| compound | space group | system | functional | remark | result |
|---|---|---|---|---|---|
| gas-phase ion-pair formation e⁻ + SnMeBr → SnBr⁺ + CH3⁻ + e⁻ | - | - | r2SCAN-D4//ωB97X-D3(BJ) | not checked against measurements | thermochemical threshold energy at 0 K 9.44 eV |
| isolated Li⁰–Te⁰ atom pair | - | lowest electronic state found, relative to the separate atoms | scalar-relativistic MP2 | not checked against measurements | interaction energy (0.8 Å apart) 84.97 eV; interaction energy (0.9 Å apart) 54.24 eV; interaction energy (1 Å apart) 35.76 eV; interaction energy (1.1 Å apart) 24.25 eV; interaction energy (1.2 Å apart) 16.67 eV; interaction energy (1.3 Å apart) 11.37 eV |
| AgNbO3 with the perovskite structure | - | stress-free, space group P21/c, pseudocubic axes a ≤ b ≤ c, single domain at 0 K and fixed strain | GGA-PBEsol | the same calculation in r2SCAN+rVV10 missed its lab check | static permittivity along a 73.7; static permittivity along b 73.7; static permittivity along c 35.2 |
| O interstitial in 3:2:1 (In:Ga:Zn) amorphous In-Ga-Zn oxide | - | - | HISS | a learned potential made the glass; not checked against measurements, and a related check on crystals missed | standard deviation over sites of the transition level (0/-2) 0.16 eV; standard deviation over sites of the transition level above valence band (0/-2) 0.17 eV |
| indium gallium zinc oxide | R3m | Re_Ga defect | HSE | a further charge may be stable | highest stable charge 4 e; lowest stable charge 0.00 e |
| the 180° domain wall on (21-30) in wurtzite InN | - | an IDB* with a kink every 2½ cells, whose step moves those kinks, at -4% biaxial strain across the polar axis | LDA on r2SCAN+rVV10 geometries | not checked against measurements; one structure has almost no gap | wall energy 319.8 mJ/m²; barrier for the whole wall to move one step 225.4 mJ/m² |
| bare TiN(100) | - | reaction Ru(EtCp)(dmpd) → Ru(dmpd)* + EtCp* (Ru(EtCp)(dmpd) = (2,4-dimethylpentadienyl)(ethylcyclopentadienyl)ruthenium) at a full inhibitor layer of pyridine (bound by pyridine → C5H4N* + ½ H2; 4.5 per nm²), less one molecule per cell,, 1.78 nm² cell, gas at 10 Pa | transition-state theory on r2SCAN+rVV10 | not checked against measurements; from a constrained structure, not a true saddle; with estimated vibrations | log10 of the reaction probability per collision (250 °C) -59.1 |
| reaction of adsorbed Nb(CH3O)5 with adsorbed H to form adsorbed Nb(CH3O)4 and adsorbed CH3OH on the Si-terminated (10-12) facet of NbSi2 | - | - | harmonic transition-state theory on optB88-vdW//rev-vdW-DF2 | the same calculation in rev-vdW-DF2 missed its lab check on barriers; the barrier may be far too high, as the path may not begin at the reactant's lowest pose | log10 of the forward rate constant in s⁻¹ (200 °C, per site at unit coverages) -0.8; log10 of the forward rate constant in s⁻¹ (300 °C, per site at unit coverages) 1.8; log10 of the forward rate constant in s⁻¹ (400 °C, per site at unit coverages) 3.6; log10 of the backward rate constant in s⁻¹ (300 °C, per site at unit coverages) 8.7 |
| a-Ga2O3 | - | O vacancy holding one H (charge 0; as H on metal; the missing O was bonded to 3 Ga; nearest metals Ga at 1.2 Å, Ga at 1.8 Å, Ga at 2.5 Å, Ga at 3.1 Å and Ga at 3.2 Å) | HSE06 on r2SCAN geometries | not checked against measurements; a learned potential made the glass; this form is never the stable one in HSE06 | standard deviation of the whole ESR pattern from In, Ga and H hyperfine splittings 94.7 mT; standard deviation of the whole ESR pattern from In, Ga and H hyperfine splittings (without the nucleus that adds most) 16.8 mT; participation ratio of the spin (as a share of a cell of about 180 atoms) 0.032 |
| amorphous In-Ga-O with In:Ga = 1:5 | - | O atom (of a hydroxyl; neighbours Ga at 1.94 Å (which has 5 O), Ga at 2.16 Å (5 O); H at 0.978 Å; 0.98 Å from the defect) at interstitial H (charge -1; as a hydroxyl; nearest metals Ga at 2.6 Å, Ga at 2.6 Å, Ga at 2.7 Å, Ga at 2.8 Å and Ga at 2.8 Å) | LAK ΔSCF on r2SCAN geometries | a learned potential made the glass; metals trap two of the electrons, and in HSE06 such forms are almost never as stable as charge +1; includes a lasting rearrangement of the glass; without the cell's charged background, about 0.2 eV higher per unit of positive charge | core-level O 1s binding-energy shift (relative to its element's mean in the defect-free film) 0.38 eV |
| bare (0001) face of ruthenium | - | reaction [C4H7O]* + Ru(dmbd)(CO)3 → [C4H7O]Ru(dmbd)(CO)2* + CO (Ru(dmbd)(CO)3 = tricarbonyl(2,3-dimethylbutadiene)ruthenium) at a full inhibitor layer of butanal (bound by butanal → C4H7O* + ½ H2; 3.8 per nm²), less one molecule per cell,, 1.57 nm² cell, gas at 10 Pa | transition-state theory on optB88-vdW//r2SCAN+rVV10 | not checked against measurements; a spectator ligand has slipped on or left its metal; with estimated vibrations | log10 of the rate constant of the reaction from the adsorbed state in s⁻¹ (250 °C) 5.2 |
| H_O in a-GaZnO (Ga:Zn = 1:1) | - | mean over sites | r²SCAN | a learned potential made the glass; not checked against measurements | lowest single-hop barrier (charge +1, from H on metal to a hydroxyl) 1.39 eV; lowest single-hop barrier (charge +1, H moves among the metals) 1.86 eV |
| H/Cu(100) with 7.9 H atoms nm⁻² adsorbed on the originally clean surface | - | 1.01 nm² cell | r2SCAN+rVV10 | a rebuilt layer, which a real surface needn't reach | number of broken back bonds in the cell 8 |
| BaSi | Cmcm | axes c < a < b | PBEsol + Boltzmann transport with electron-phonon scattering | the same calculation in r2SCAN missed its lab check | phonon-limited resistivity at 295 K (along a) 114 μΩ cm; phonon-limited resistivity at 295 K (along b) 168 μΩ cm; phonon-limited resistivity at 295 K (along c) 28.8 μΩ cm; phonon-limited resistivity at 295 K (from the conductivity's mean over directions) 60.8 μΩ cm; electron mean free path at 295 K, as ρλ over the phonon-limited resistivity 7.35 nm |
| aqueous conversion of [Cu(C2H3O3)(H2O)4]⁺ (octahedral, doublet, ligand bound by 1 alcohol OH and 1 carboxyl O, protonated at coordinated alcohol O) to [Cu(C2H3O3)(H2O)5]⁺ (octahedral, doublet, ligand bound by 1 carboxyl O, protonated at alcohol O) | - | balanced by liquid water; ligand, in any protonation state: glycolate | r2SCAN-D4/SMD//B3LYP-D4 with no outer waters | not checked against measurements | standard Gibbs energy change at 25 °C -0.8 kJ/mol |
| CuAl2 | I4/mcm | interstitial O, θ phase structure, 96-site supercell | r²SCAN | - | Bader charge of O -1.82 e; shortest O-Al distance 1.92 Å; coordination number of O 4; relaxation volume 5.4 Å³; lowest principal value of the elastic dipole tensor 0.9 eV; middle principal value of the elastic dipole tensor 5.5 eV |